Computed values

Compound, Functional, Activation energy Ea (reference: reactants adsorbed separately) [eV]
the reaction CHCCHCHCHCHO* + O* → CHCCHCCHCHO* + OH* on Ru(0001), RPBE//rev-vdW-DF2, 1.56
cyclo[C(CH2)CHCHCHCHCH](ads) + O(ads) → cyclo[C(CH)CHCHCHCHCH](ads) + OH(ads) on Mo(110), RPBE//rev-vdW-DF2, 1.58